First-principles data

Compound	Space group	Case	Theory	Remark	Result
orthorhombic ordered Hg0.4Zn0.6Se(100)	Imm2, no. 44	film thickness 4.1 Å	LDA	-	calculated direct gap Eg,dir 1.688 eV
RhPd4Ni4 intermetallic	-	(100) slab, thickness ≈ 8 Å, indices referred to the ordered cell, Co substituted for the outermost Ni	BEEF-vdW	-	spin polarisation near the Fermi level -68.08 %; maximum site-projected spin moment 2.050 μ_B
tetragonal BiNY2	P4/nmm, no. 129	-	vdW-DF2	-	calculated band gap 0.00 eV
LaH2Cl	-	neutral La vacancy in a sheet, 72-atom cell	HSE12s	-	total spin magnetic moment of the cell 1 μ_B; maximum site-projected spin moment 0.041 μ_B
hexagonal francium zinc arsenide FrZnAs	P63/mmc, no. 194	-	RS-DDH	-	calculated width of the largest electronic gap close to EF 0.571 eV; calculated gap between the highest occupied and lowest unoccupied levels 0.571 eV
orthorhombic strontium platinum palladium silicide Sr2PtPd3Si4	C222, no. 21	-	GGA-PBEsol	-	electronic density of states near the Fermi level (within about 0.4 eV) 0.471 states/eV per atom
tetragonal Pt4Ag5 intermetallic	I4/mmm, no. 139	-	HSE	-	electronic density of states near the Fermi level (within about 0.2 eV) 0.348 states/eV per atom
triclinic ordered InGa0.5Al0.5O3	P1, no. 1	neutral oxygen vacancy (V(O)) (next to 1 Al and 2 Ga), 30-atom cell, chemical potentials of the pure elements	GGA-PBEsol	-	ΔEf 4.44 eV
TaRu3	-	(0001) film, about 9 Å thick, with Co for the outermost Ru	GGA-PBEsol	-	work function 4.62 eV
Mg9Si5	P63/m	Al substituting for Si (site 2 of 3), 1 in 10	AM05	-	electronic density of states near the Fermi level (within about 0.4 eV) 0.216 states/eV per atom
tetragonal ZrTaIr2 intermetallic	P4/mmm, no. 123	-	r2SCAN+SOC	-	calculated band gap 0.00 eV
rhombohedral ordered In0.75Al0.25P(11-20)	R-3m, no. 166	film thickness 3.8 Å	MS-PBEl	doubtful: it includes the strain energy of another functional's geometry	γ_surf 0.39 J m-2
Ag4Al3GaSe8	P1	-	GGA-PBEsol	-	V/N 24.1 A^3/atom
cubic tin platinum germanide SnPtGe	F-43m, no. 216	germanium-site aluminum (Al(Ge)), site fraction 1/8	GGA-PBEsol	doubtful	electronic density of states near the Fermi level (within about 0.4 eV) 0.349 states/eV per atom
hexagonal IrGa2 intermetallic	P-62m, no. 189	gallium-site indium (In(Ga)) (12-fold site), site fraction 1/18	HSE	-	electronic density of states near the Fermi level (within about 0.4 eV) 0.213 states/eV per atom
tetragonal Hf4MoPd intermetallic	P4/mmm, no. 123	(110) facet, film thickness 11.7 Å	optB88-vdW	-	work function 4.40 eV